AMSET without the carriers' screening of phonons (r²SCAN's bands fitted to HSE06's, with spin-orbit coupling) gives RbLaS4 (P4/nbm) a μe (AMSET, 900 K) of 4 cm² V⁻¹ s⁻¹, a (S²σ)_max (n-type, T = 900 K, AMSET) of 17.7 μW/(cm K²), a S (AMSET, ne = 10¹⁹ cm⁻³, T = 900 K) of -567 μV/K, a peak dimensionless figure of merit for electron carriers at 900 K with an assumed phonon thermal conductivity κph of 0.99, an electron mobility μe at 900 K along the second-highest-mobility axis (AMSET) of 6 cm² V⁻¹ s⁻¹ and a polar optical phonon scattering rate of electrons in the pure crystal at 900 K of 567.8 per ps.